DFT results

crystal, symmetry, functional, net magnetization [μB/atom]
HfZrMoCo, P4mm, r2SCAN+SOC, 0.12